| Compound | Case | Theory | Remark | ⁶⁷Zn quadrupolar coupling constant C_Q [MHz] |
|---|---|---|---|---|
| amorphous Ga-Zn oxide (Ga:Zn = 1:5) | Zn atom (bonded to 4 O at 1.94 to 2.01 Å) (the higher in coupling of 2 such), defect-free, quenched sample 5 | LAK on r2SCAN geometries | such values missed their lab check; a learned potential made the glass | 16.7 |